Computed values

An O atom (bonded to 2 Ga and 2 Zn; to 2 Ga and 1 Zn without the defect; 2.51 Å from the defect) at an O vacancy holding one H (charge -1; as H on metal; the missing O was bonded to 1 In, 1 Ga and 1 Zn; nearest metals In at 1.5 Å, Ga at 1.7 Å, Zn at 1.9 Å, Zn at 3.4 Å and Zn at 3.4 Å) in low-density a-InGaZnO4 (ρ = 5.24 g/cm³) was studied in HSE06 on r2SCAN geometries (remark: such values missed their lab check; a learned potential made the glass; metals trap two of the electrons, and in HSE06 such forms are almost never as stable as charge +1), where its quadrupole coupling C_Q of ¹⁷O equals 4.94 MHz.